DFT results

the gas-phase reaction Sc(iBu)3 → Sc(iBu)2 + iBu was studied in a collision-limit estimate on ωB97M(2)//PBE0-D3(BJ) (remark: not checked against measurements), where its log10 of the upper-bound first-order rate constant (s⁻¹) in the high-pressure limit at 200 °C equals -12.6, its log10 of the upper-bound first-order rate constant (s⁻¹) in the high-pressure limit at 300 °C equals -6.8 and its log10 of the upper-bound first-order rate constant (s⁻¹) in the high-pressure limit at 400 °C equals -2.7.

Within optB88-vdW//rev-vdW-DF2, CH3C(C)CH3* → CH3C(C)CH2* + H* on the Si-terminated TaSi2(10-12) surface (remark: not checked against measurements; the surface itself rearranges) is found to have a reaction energy at infinite separation of the adsorbed species of -0.16 eV.

the surface step SiI3OC(CH3)(CHC(CH3)(O))* → SiI2OC(CH3)(CHC(CH3)(O))* + I* on the Co/Si-terminated CoSi(100) surface was studied in r²SCAN+rVV10//rev-vdW-DF2 (remark: the same calculation in rev-vdW-DF2 missed its lab check; a lower, chelated state may have been missed; the slab's lower magnetic state isn't used), where its activation energy from the adsorbed reactant equals 0.33 eV.

A surface Al atom (bonded to 5 O; 0.6 Å below the adsorbate-free surface's top heavy atom) beside reacted ZnEt2 (split into C2H5Zn (on O) and C2H5 (on Al)) on bare α-Al2O3(0001) (coverage 0.73 per nm²) was studied in r²SCAN ΔSCF on r²SCAN+rVV10 geometries (remark: its lab check passed, but had no case like this; other products may be lower), where its Al 2p3/2 BE shift from the substrate signal equals -0.12 eV, its Al 2p3/2 initial-state shift vs. the substrate line equals -0.31 eV and its ΔBE_final(Al 2p3/2) vs. substrate peak equals 0.19 eV.

An O atom (in a molecule with no bond to the surface; bonded to P; accepting 2 H bonds from O) of intact adsorbed BuPO3H2 on α-cristobalite SiO2(101) with 4.9 single silanols per nm² (coverage 0.61 per nm²) was studied in PBEsol ΔSCF on r²SCAN+rVV10 geometries (remark: its lab check passed, but had no case like this), where its O 1s XPS binding energy referred to the vacuum level of the surface before adsorption and calibrated to a single measured peak equals 536.97 eV and its O 1s BE shift from the substrate signal equals -0.97 eV.

The band of the wag of SiH2 bonded to C and Ge (mixed with the rock of CH3 bonded to Si; Si-C stretch of CH3 bonded to Si; one mode per cell) at the reacting site after the step SiH3CH3(g) → SiH2CH3* + H* (at two bonded surface atoms (bare Ge and bare Ge)) on H/Ge(110) (H-capped everywhere but the reacting site) (cell covering 1.4 square nanometres) was studied in rev-vdW-DF2 (remark: the product may have lower forms), where its vibrational frequency in the harmonic approximation equals 648 cm-1.

a freestanding ZrO2 membrane with (100) faces and 6 cation layers, derived from the monoclinic P21/c polymorph (3 H2O adsorbed on each surface per 28 Å² cell) was studied in LDA on r²SCAN+rVV10 geometries (remark: not checked against measurements; some molecules are loosely bound and turn easily; sensitive to the arrangement of H), where its magnitude of the vacuum potential step across the slab equals 0.02 eV.

Within B2GP-PLYP-D3(BJ)//ωB97X-D3(BJ), dissociative electron capture by gaseous IrCl(CO) to give Ir(CO) + Cl⁻ (remark: not checked against measurements) is found to have a 0 K thermochemical threshold energy of -0.25 eV.

the Ca adatom on the Ca/Si-terminated (001) surface of CrB-type CaSi (ideal, unreconstructed surface) was studied in r²SCAN + transition-state theory with r²SCAN vibrations (remark: this method missed its lab check on pure metals' adatoms; uses lower magnetic states in which it wasn't relaxed; this ideal face wouldn't be stable in equilibrium), where its log10 of the surface-defect hopping diffusivity in cm²/s at 300 °C, transverse to [100] equals -9.7, its base-10 logarithm of the surface mass-transport coefficient δD in cm³ s⁻¹ across [100] at 100 °C, stoichiometric material equals -29.1, its base-10 logarithm of the surface mass-transport coefficient δD in cm³ s⁻¹ across [100] at 300 °C, stoichiometric material equals -22.4 and its base-10 logarithm of the surface mass-transport coefficient δD in cm³ s⁻¹ across [100] at 400 °C, stoichiometric material equals -20.6.

one Sn atom on free-standing monolayer 1H-MoS2 with two neighbouring S vacancies in the upper face was studied in HSE06+rVV10 on r²SCAN+rVV10 geometries (remark: not checked against measurements; assumes that the spin changes freely), where its energy barrier for penetration through the sheet from above, measured from the landing site equals 5.35 eV and its bottom-to-top penetration barrier (Eb) from the as-landed adsorbed state equals 3.79 eV.

the [1-10] symmetric tilt grain boundary Σ19(116) in bcc iron was studied in DFT-r2SCAN (remark: not checked against measurements; r2SCAN probably overstates its magnetism), where its Griffith work of fracture to the crystal's plain, relaxed surfaces equals 3.65 J m⁻².

N in place of one Al atom 2.3 Å below the Al-terminated θ-CuAl2(001) surface (N relaxes off the site) was studied in RPBE on rescaled rev-vdW-DF2 geometries (remark: the same calculation in rev-vdW-DF2 missed its lab check on pure metals; metastable, as a structure with a displaced host atom lies lower; reference state: metastable, as a structure with a displaced host atom lies lower), where its segregation energy relative to the equivalent site 4.7 Å below the surface (negative if this site is favored) equals 0.05 eV.